Computed values

Compound  Symmetry  Case  Functional  Remark  Result
C4H4TlI3N2  P-1  -1.5% uniaxial strain along [010]  r2SCAN+D3(BJ)  doubtful  direction-averaged hole mass mh (harmonic mean) 3.044 m₀
fergusonite LuNbO4  C2/c  -  DFT (r2SCAN)  -  direction-averaged hole mass mh (harmonic mean) 1.834 m₀; Hill shear modulus 65.17 GPa; Hill Young's modulus EH 172.5 GPa; VRH Poisson's ratio 0.323; longitudinal wave velocity of the polycrystalline aggregate 5.676 km s⁻¹
Cd3Zn2S2Te3  Imm2  -  DFT-PBEsol  -  direction-averaged hole mass mh (harmonic mean) 0.198 m₀
rhombohedral double perovskite Ba2BiTaO6  -  strained +3.6% in shear between [1-100] and [0001]  GLLB-SC  doubtful  direction-averaged hole mass mh (harmonic mean) 0.467 m₀
GaAl4P2As3  R3m, rhombohedral  strained +3.6% in shear between [11-20] and [0001]  DFT-PBEsol  -  direction-averaged hole mass mh (harmonic mean) 0.244 m₀; strain energy Es 3.313 meV per atom; shearing stress (τ) 1.349 GPa
Mg3Zn2STe4  R3m, rhombohedral  -  DFT (r2SCAN)  -  direction-averaged hole mass mh (harmonic mean) 0.386 m₀
C24H28N2O4  C2/c, monoclinic  3 GPa  r2SCAN+rVV10  -  direction-averaged hole mass mh (harmonic mean) 1.968 m₀
C7H6FN3O4S2  P1, triclinic  biaxially strained by -1.2% in the (001) plane  HSE06+D3  doubtful  direction-averaged hole mass mh (harmonic mean) 5.406 m₀
LaScH2ClI3  P3m1, trigonal  -  rVV10  -  direction-averaged hole mass mh (harmonic mean) 2.324 m₀
rock-salt CaO  Fm-3m  -2.4% biaxial strain in the (110) plane  DFT (r2SCAN)  -  direction-averaged hole mass mh (harmonic mean) 0.884 m₀; strain energy Es 13.05 meV per atom; ⟨σ∥⟩ (tension positive) -6.526 GPa
CsYHgSe3  Cmcm, orthorhombic  uniaxial strain ε = -0.75% along [010]  TASK  -  direction-averaged hole mass mh (harmonic mean) 0.593 m₀
Kr  P63/mmc, hexagonal  2 GPa  LDA (VWN)  -  direction-averaged hole mass mh (harmonic mean) 1.512 m₀
Cd3Zn2Te4Se  Cm  -  vdW-DF  -  direction-averaged hole mass mh (harmonic mean) 0.173 m₀
cubic perovskite KCdF3  -  -  DFT (r2SCAN)  doubtful  direction-averaged hole mass mh (harmonic mean) 1.018 m₀
C6H4Br2O2S  Pc, monoclinic  -  rVV10  doubtful  direction-averaged hole mass mh (harmonic mean) 3.599 m₀
PdGeS2Se  C2/m, monoclinic  -  HLE17  -  direction-averaged hole mass mh (harmonic mean) 1.193 m₀
C10H6Al2F4N4  C2/m, monoclinic  -  rVV10  -  direction-averaged hole mass mh (harmonic mean) 3.560 m₀; Hill shear modulus 3.61 GPa; Hill Young's modulus EH 9.97 GPa; VRH Poisson's ratio 0.383
post-perovskite CaPtO3  -  -  TASK  doubtful  direction-averaged hole mass mh (harmonic mean) 2.156 m₀
SrCd2As2  P-3m1, trigonal  uniaxial strain ε = -0.8% along [0001]  DFT-PBEsol  doubtful: the gap is so narrow that the bands may be inverted  direction-averaged hole mass mh (harmonic mean) 0.052 m₀
Zn4P6N12S  I-43m, cubic  uniaxial strain ε = -4.5% along [111]  hybrid DFT (HSE06)  doubtful  direction-averaged hole mass mh (harmonic mean) 1.889 m₀
K2Se5  C2/m, monoclinic  -  MGGAC  -  direction-averaged hole mass mh (harmonic mean) 0.569 m₀
Y3La3Ta2O14  C2  -  DFT (r2SCAN)  -  direction-averaged hole mass mh (harmonic mean) 2.103 m₀
Cu2HgSiS2Se2  Fmm2, orthorhombic  -  PBEsol+D3  -  direction-averaged hole mass mh (harmonic mean) 0.327 m₀
B1 AlN  -  -  SCAN+rVV10  -  direction-averaged hole mass mh (harmonic mean) 0.555 m₀